Within DFT (PBE), W2TaSi6 (Fmmm, No. 69) is found to have a mean density of states in a window of roughly ±0.2 eV centred on E_F of 0.267 states/eV per atom.
rock-salt tin monoarsenide (Fm-3m, No. 225) (at p = 4 GPa) was studied in DFT (PBE), where its mean density of states in a window of roughly ±0.2 eV centred on E_F equals 0.296 states/eV per atom, its mean carrier speed at the Fermi energy equals 15.52 10⁵ m/s, its Drude plasma energy ħω_p averaged over directions equals 9.147 eV and its ρ × λ (directional average) equals 9.001 10⁻¹⁶ Ω m².
TiNbCo4 (F-43m, No. 216) was studied in DFT (LDA), where its mean density of states in a window of roughly ±0.2 eV centred on E_F equals 1.584 states/eV per atom and its maximum atom-resolved spin moment equals 0.000 μ_B.
SnMoSe4 (P2/m, No. 10) was studied in DFT (LDA), where its mean density of states in a window of roughly ±0.2 eV centred on E_F equals 0.554 states/eV per atom.
NaPb3 (P4/mmm) (-2.25% biaxial strain in the (110) plane) was studied in r2SCAN+rVV10 (remark: doubtful), where its mean density of states in a window of roughly ±0.2 eV centred on E_F equals 0.466 states/eV per atom, its mean carrier speed at the Fermi energy equals 6.172 10⁵ m/s and its total energy per atom referenced to zero strain equals 4.157 meV per atom.
HfZrCN (P3m1, No. 156) was studied in PW91, where its mean density of states in a window of roughly ±0.2 eV centred on E_F equals 0.317 states/eV per atom and its mean carrier speed at the Fermi energy equals 5.088 10⁵ m/s.
Within DFT (PBEsol), NbWCo6 (P-6m2, No. 187) (+2.4% (0001) biaxial strain, out-of-plane dimension fixed) is found to have a mean density of states in a window of roughly ±0.2 eV centred on E_F of 1.020 states/eV per atom, a total energy per atom referenced to zero strain of 25.29 meV per atom and a ⟨σ_∥⟩ (tension positive) of 14.35 GPa.
Within revPBE, WTiO4 (Cmmm) (+0.75% biaxial strain in the (001) plane) is found to have a mean density of states in a window of roughly ±0.2 eV centred on E_F of 0.643 states/eV per atom, a total energy per atom referenced to zero strain of 1.467 meV per atom and a ⟨σ_∥⟩ (tension positive) of 2.818 GPa.
Within LDA+U, YBaCuRuO5 (P4mm, No. 99) is found to have a mean density of states in a window of roughly ±0.2 eV centred on E_F of 0.430 states/eV per atom and a maximum atom-resolved spin moment of 0.000 μ_B.
MnCoPd3Fe3 (P-4m2) was studied in DFT (r2SCAN), where its mean density of states in a window of roughly ±0.2 eV centred on E_F equals 0.507 states/eV per atom, its spin polarisation near the Fermi level equals -49.59 % and its maximum atom-resolved spin moment equals 3.930 μ_B.
CuZnO2 (P3m1, No. 156) was studied in DFT (LDA), where its mean density of states in a window of roughly ±0.2 eV centred on E_F equals 0.620 states/eV per atom and its mean carrier speed at the Fermi energy equals 2.294 10⁵ m/s.
PtPd3SiGe3 (Pm, No. 6) was studied in DFT (PBEsol), where its mean density of states in a window of roughly ±0.2 eV centred on E_F equals 0.293 states/eV per atom.
Within PBE+SOC, Sc (Fm-3m) is found to have a mean density of states in a window of roughly ±0.2 eV centred on E_F of 1.973 states/eV per atom, a mean carrier speed at the Fermi energy of 2.537 10⁵ m/s, a G_H of 22.34 GPa, an E_Hill of 58.77 GPa, an elastic constant C11 of 67.76 GPa and an elastic constant C12 of 45.58 GPa. Experiment gives Sc (P63/mmc) a shear modulus of 28.8 GPa (296 K, low reliability) and a Young's modulus of 74 GPa.
TaNb2Ru3 (P4/mmm) (-3.6% biaxial strain in the (100) plane) was studied in DFT (r2SCAN), where its mean density of states in a window of roughly ±0.2 eV centred on E_F equals 1.107 states/eV per atom.
RhCo (P-6m2, No. 187) was studied in DFT (PBEsol), where its mean density of states in a window of roughly ±0.2 eV centred on E_F equals 1.207 states/eV per atom, its mean carrier speed at the Fermi energy equals 3.395 10⁵ m/s, its spin polarisation near the Fermi level equals -4.43 %, its G_H equals 127.2 GPa, its E_Hill equals 325.2 GPa and its elastic constant C11 equals 440.2 GPa.
LiAg2Al2 (P4/nmm, No. 129) was studied in DFT (PBE) (remark: doubtful), where its mean density of states in a window of roughly ±0.2 eV centred on E_F equals 0.396 states/eV per atom.
TiTaO4 (Cmmm, No. 65) (at p = 15 GPa) was studied in DFT (PBE), where its mean density of states in a window of roughly ±0.2 eV centred on E_F equals 0.563 states/eV per atom.
Within rev-vdW-DF2, Ti2SSe2Te (P3m1) (+1.5% biaxial strain in the (0001) plane) (remark: doubtful) is found to have a mean density of states in a window of roughly ±0.2 eV centred on E_F of 0.533 states/eV per atom.
blue gold (AuIn2) was studied in revPBE, where its mean density of states in a window of roughly ±0.2 eV centred on E_F equals 0.348 states/eV per atom and its mean carrier speed at the Fermi energy equals 11.36 10⁵ m/s.
Within DFT (r2SCAN), B2 TiRu (Pm-3m) is found to have a mean density of states in a window of roughly ±0.2 eV centred on E_F of 0.233 states/eV per atom and a mean carrier speed at the Fermi energy of 6.961 10⁵ m/s.
Within DFT (LDA), CrCS (Pmn2_1, No. 31) ((001) in-plane biaxial strain of +1.6%) is found to have a mean density of states in a window of roughly ±0.2 eV centred on E_F of 0.655 states/eV per atom, a total energy per atom referenced to zero strain of 4.854 meV per atom and a ⟨σ_∥⟩ (tension positive) of 4.396 GPa.
Within PBE+D3(BJ), NbWS4 (Cm, No. 8) ((100) in-plane biaxial strain of -1.2%) is found to have a mean density of states in a window of roughly ±0.2 eV centred on E_F of 0.466 states/eV per atom, a total energy per atom referenced to zero strain of 4.672 meV per atom and a ⟨σ_∥⟩ (tension positive) of -3.306 GPa.
Within DFT (LDA), W2Ti (Fmmm, No. 69) is found to have a mean density of states in a window of roughly ±0.2 eV centred on E_F of 1.012 states/eV per atom and a mean carrier speed at the Fermi energy of 4.499 10⁵ m/s.
ordered Ta0.5Nb0.5C (R-3m, No. 166) was studied in DFT (PBEsol), where its mean density of states in a window of roughly ±0.2 eV centred on E_F equals 0.335 states/eV per atom and its mean carrier speed at the Fermi energy equals 7.540 10⁵ m/s.
Cu2ZrP2 (P-3m1, No. 164) was studied in PBEsol+SOC, where its mean density of states in a window of roughly ±0.2 eV centred on E_F equals 0.144 states/eV per atom.
IrNiSi4 (R-3m, No. 166) (at p = 2 GPa) was studied in RPBE, where its mean density of states in a window of roughly ±0.2 eV centred on E_F equals 0.212 states/eV per atom.
Within DFT (PBE), a freestanding sheet of TaSnS3Se (both in-plane lattice constants changed by +2%) is found to have a mean density of states in a window of roughly ±0.2 eV centred on E_F of 0.344 states/eV per atom.
Within revTPSS, Ru2Ni2CuAl5 (P2/m, No. 10) ([001] axis strained uniaxially by -1.2%) is found to have a mean density of states in a window of roughly ±0.2 eV centred on E_F of 0.347 states/eV per atom.
MgGePBi (R3m, No. 160) ([1-100] axis strained uniaxially by -0.8%) was studied in DFT (PBE) (remark: doubtful), where its mean density of states in a window of roughly ±0.2 eV centred on E_F equals 0.359 states/eV per atom.
Within revPBE, copper disulphide (CuS2) (Pnnm, No. 58) ([100] axis strained uniaxially by +0.5%) is found to have a mean density of states in a window of roughly ±0.2 eV centred on E_F of 0.468 states/eV per atom, a total energy per atom referenced to zero strain of 0.117 meV per atom and a uniaxial stress (tension positive) of 0.430 GPa.
ordered Zr0.5Ti0.5Si (P2_1/m, No. 11) ((100) in-plane biaxial strain of +0.5%) was studied in DFT (PBE), where its mean density of states in a window of roughly ±0.2 eV centred on E_F equals 0.307 states/eV per atom, its total energy per atom referenced to zero strain equals 0.688 meV per atom and its ⟨σ_∥⟩ (tension positive) equals 1.469 GPa.
Within DFT (r2SCAN), Cu2TlTe2 (I4/mmm, No. 139) is found to have a mean density of states in a window of roughly ±0.2 eV centred on E_F of 0.322 states/eV per atom.